{"compound": "gaseous Al(dmae)", "system": "name: (2-dimethylaminoethoxo)aluminium", "method": "G0W0@ωB97X-D3(BJ)//ωB97X-D3(BJ)", "remark": "not checked against measurements", "vertical ionization energy from occupied level 8 (counted from the HOMO, degenerate levels as one) [eV]": 14.7, "vertical ionization energy from occupied level 9 (counted from the HOMO, degenerate levels as one) [eV]": 14.8, "vertical ionization energy from occupied level 10 (counted from the HOMO, degenerate levels as one) [eV]": 15.6, "vertical ionization energy from occupied level 11 (counted from the HOMO, degenerate levels as one) [eV]": 16.6, "vertical ionization energy from occupied level 12 (counted from the HOMO, degenerate levels as one) [eV]": 17.2, "vertical ionization energy from occupied level 13 (counted from the HOMO, degenerate levels as one) [eV]": 19.7}
{"compound": "gaseous GeF3I", "system": "name: trifluoroiodogermane", "method": "G0W0@ωB97X-D3(BJ)//ωB97X-D3(BJ)", "remark": "not checked against measurements", "vertical ionization energy from occupied level 8 (counted from the HOMO, degenerate levels as one) [eV]": 23.2, "vertical ionization energy from occupied level 9 (counted from the HOMO, degenerate levels as one) [eV]": 37.2}
{"compound": "gaseous SnMe3(tBu)", "system": "name: (tert-butyl)trimethyltin", "method": "G0W0@ωB97X-D3(BJ)//ωB97X-D3(BJ)", "remark": "not checked against measurements", "vertical ionization energy from occupied level 8 (counted from the HOMO, degenerate levels as one) [eV]": 14.3, "vertical ionization energy from occupied level 9 (counted from the HOMO, degenerate levels as one) [eV]": 15.0, "vertical ionization energy from occupied level 10 (counted from the HOMO, degenerate levels as one) [eV]": 15.9, "vertical ionization energy from occupied level 11 (counted from the HOMO, degenerate levels as one) [eV]": 18.0, "vertical ionization energy from occupied level 12 (counted from the HOMO, degenerate levels as one) [eV]": 21.7, "vertical ionization energy from occupied level 13 (counted from the HOMO, degenerate levels as one) [eV]": 22.2}
{"compound": "gaseous ZnI2", "system": "name: zinc diiodide", "method": "G0W0@ωB97X-D3(BJ)//ωB97X-D3(BJ)", "remark": "not checked against measurements", "vertical ionization energy from occupied level 8 (counted from the HOMO, degenerate levels as one) [eV]": 21.6}
{"compound": "gaseous SiH2(NCMe)", "system": "name: (acetonitrile)dihydridosilicon", "method": "G0W0@ωB97X-D3(BJ)//ωB97X-D3(BJ)", "remark": "not checked against measurements", "vertical ionization energy from occupied level 8 (counted from the HOMO, degenerate levels as one) [eV]": 26.1, "vertical ionization energy from occupied level 9 (counted from the HOMO, degenerate levels as one) [eV]": 30.3}
{"compound": "gaseous TeO(OH)2", "system": "name: dihydroxooxotellurium", "method": "G0W0@ωB97X-D3(BJ)//ωB97X-D3(BJ)", "remark": "not checked against measurements", "vertical ionization energy from occupied level 8 (counted from the HOMO, degenerate levels as one) [eV]": 16.4, "vertical ionization energy from occupied level 9 (counted from the HOMO, degenerate levels as one) [eV]": 17.7, "vertical ionization energy from occupied level 10 (counted from the HOMO, degenerate levels as one) [eV]": 20.9, "vertical ionization energy from occupied level 11 (counted from the HOMO, degenerate levels as one) [eV]": 28.7, "vertical ionization energy from occupied level 12 (counted from the HOMO, degenerate levels as one) [eV]": 31.5, "vertical ionization energy from occupied level 13 (counted from the HOMO, degenerate levels as one) [eV]": 32.2}
{"compound": "gaseous InCl3(NCMe)", "system": "name: (acetonitrile)trichloroindium", "method": "G0W0@ωB97X-D3(BJ)//ωB97X-D3(BJ)", "remark": "not checked against measurements", "vertical ionization energy from occupied level 8 (counted from the HOMO, degenerate levels as one) [eV]": 17.7, "vertical ionization energy from occupied level 9 (counted from the HOMO, degenerate levels as one) [eV]": 19.2, "vertical ionization energy from occupied level 10 (counted from the HOMO, degenerate levels as one) [eV]": 23.5, "vertical ionization energy from occupied level 11 (counted from the HOMO, degenerate levels as one) [eV]": 24.2, "vertical ionization energy from occupied level 12 (counted from the HOMO, degenerate levels as one) [eV]": 25.3, "vertical ionization energy from occupied level 13 (counted from the HOMO, degenerate levels as one) [eV]": 25.6}
{"compound": "gaseous Al(acac)3", "system": "name: tris(acetylacetonato)aluminium", "method": "G0W0@ωB97X-D3(BJ)//ωB97X-D3(BJ)", "remark": "not checked against measurements", "vertical ionization energy from occupied level 8 (counted from the HOMO, degenerate levels as one) [eV]": 12.8, "vertical ionization energy from occupied level 9 (counted from the HOMO, degenerate levels as one) [eV]": 13.4, "vertical ionization energy from occupied level 10 (counted from the HOMO, degenerate levels as one) [eV]": 13.7, "vertical ionization energy from occupied level 11 (counted from the HOMO, degenerate levels as one) [eV]": 14.2, "vertical ionization energy from occupied level 12 (counted from the HOMO, degenerate levels as one) [eV]": 14.3, "vertical ionization energy from occupied level 13 (counted from the HOMO, degenerate levels as one) [eV]": 14.4}